{"compound": "ScCo2Si", "space_group": "Fm-3m", "method": "r²SCAN", "density [g/cm³]": 6.34, "cohesive energy [eV/atom]": 5.07, "states at Fermi level [per eV per atom]": 0.225}
{"compound": "orthorhombic Ag2HgSnSe4", "space_group": "I222, no. 23", "method": "r2SCAN+rVV10", "density [g/cm³]": 6.83, "energy above competing phases [meV/atom]": 42, "cohesive energy [eV/atom]": 2.91, "measured": "Ag2HgSnSe4 (orthorhombic, Pmn21): density = 6.523 g/cm³ (calculated from X-ray cell)"}
{"compound": "trigonal Cs4Fe2O3S2", "space_group": "P-3m1, no. 164", "method": "r2SCAN+rVV10", "density [g/cm³]": 4.30, "cohesive energy [eV/atom]": 4.08}
{"compound": "orthorhombic ThMnC2", "space_group": "Amm2, no. 38", "method": "r²SCAN", "density [g/cm³]": 9.22, "cohesive energy [eV/atom]": 6.40, "states at Fermi level [per eV per atom]": 0.119}
{"compound": "monoclinic PbBeSiO4", "space_group": "Cc, no. 9", "method": "GGA-PBE", "density [g/cm³]": 5.73, "energy above competing phases [meV/atom]": -10, "cohesive energy [eV/atom]": 5.72}
{"compound": "tetragonal LaMo4CN4", "space_group": "P4/mmm, no. 123", "system": "non-spin-polarized", "method": "r²SCAN", "density [g/cm³]": 7.82, "cohesive energy [eV/atom]": 5.89, "states at Fermi level [per eV per atom]": 0.29}
{"compound": "triclinic titanium azide trichloride", "space_group": "P-1, no. 2", "method": "r2SCAN+rVV10", "density [g/cm³]": 2.36, "energy above competing phases [meV/atom]": 262, "cohesive energy [eV/atom]": 4.24}
{"compound": "orthorhombic Ca2Pd2Cd", "space_group": "Immm, no. 71", "method": "r²SCAN", "density [g/cm³]": 5.95, "energy above competing phases [meV/atom]": -37, "cohesive energy [eV/atom]": 3.36, "states at Fermi level [per eV per atom]": 0.40}
{"compound": "tetragonal cesium fluoborate", "space_group": "I41/amd, no. 141", "method": "r²SCAN", "density [g/cm³]": 3.57, "energy above competing phases [meV/atom]": -232, "cohesive energy [eV/atom]": 4.95, "measured": "CsBF4 (barite type, Pnma): density = 3.305 g/cm³"}
{"compound": "orthorhombic Ba2AuAs", "space_group": "Cmcm, no. 63", "method": "r²SCAN", "density [g/cm³]": 6.08, "energy above competing phases [meV/atom]": 120, "cohesive energy [eV/atom]": 3.63, "states at Fermi level [per eV per atom]": 0.44}
{"compound": "Ac4Cu3TeO12", "space_group": "P-1", "method": "r²SCAN", "density [g/cm³]": 8.95, "energy above competing phases [meV/atom]": 0, "cohesive energy [eV/atom]": 5.48}
{"compound": "rhombohedral Gd2RhPd3Sn2", "space_group": "R3m, no. 160", "method": "GGA-PBE", "density [g/cm³]": 10.25, "energy above competing phases [meV/atom]": 36, "cohesive energy [eV/atom]": 4.61, "states at Fermi level [per eV per atom]": 0.51}
{"compound": "tetragonal BaMnS2", "space_group": "P4/nmm, no. 129", "method": "r2SCAN+rVV10", "density [g/cm³]": 4.35, "energy above competing phases [meV/atom]": 37, "cohesive energy [eV/atom]": 4.75, "measured": "BaMnS2 (SrZnO2 type, Pnma): density = 4.19 g/cm³ (X-ray diffraction)"}
{"compound": "hexagonal KTlTe", "space_group": "P63/mmc, no. 194", "method": "r²SCAN", "density [g/cm³]": 5.75, "cohesive energy [eV/atom]": 2.50}
{"compound": "AgSn2SbTe4", "space_group": "P4/mmm", "method": "r2SCAN+rVV10", "density [g/cm³]": 6.87, "energy above competing phases [meV/atom]": 51, "cohesive energy [eV/atom]": 3.02, "states at Fermi level [per eV per atom]": 0.19}
{"compound": "orthorhombic Li5AlS4", "space_group": "Pmmn, no. 59", "method": "r²SCAN", "density [g/cm³]": 1.76, "energy above competing phases [meV/atom]": -4, "cohesive energy [eV/atom]": 3.83}
{"compound": "orthorhombic TlTh2Te6", "space_group": "Immm, no. 71", "method": "GGA-PBEsol", "density [g/cm³]": 7.69, "states at Fermi level [per eV per atom]": 0.10}
{"compound": "YNiTl", "space_group": "Pnma", "method": "r²SCAN", "density [g/cm³]": 9.48, "energy above competing phases [meV/atom]": 51, "cohesive energy [eV/atom]": 3.97, "states at Fermi level [per eV per atom]": 0.58}
{"compound": "NiFe2F6", "space_group": "C2/m", "method": "r2SCAN+U", "density [g/cm³]": 4.24}
{"compound": "La2MgBi2I2", "space_group": "R-3m", "method": "r2SCAN+rVV10", "density [g/cm³]": 6.22, "energy above competing phases [meV/atom]": 111, "cohesive energy [eV/atom]": 3.77}
{"compound": "triclinic Cs6FeMo2O10", "space_group": "P1, no. 1", "method": "r2SCAN+U", "density [g/cm³]": 3.97, "energy above competing phases [meV/atom]": 33}
{"compound": "orthorhombic Ni4Rh3Pt", "space_group": "C222, no. 21", "method": "r²SCAN", "density [g/cm³]": 12.15, "energy above competing phases [meV/atom]": 30, "cohesive energy [eV/atom]": 5.09, "states at Fermi level [per eV per atom]": 1.06}
{"compound": "monoclinic Mn5ZrSi8O24", "space_group": "P2, no. 3", "method": "r2SCAN+U+rVV10", "density [g/cm³]": 3.74, "energy above competing phases [meV/atom]": 52}
{"compound": "monoclinic NaAlB2O5", "space_group": "Cc, no. 9", "method": "r²SCAN", "density [g/cm³]": 2.24, "energy above competing phases [meV/atom]": 56, "cohesive energy [eV/atom]": 6.16}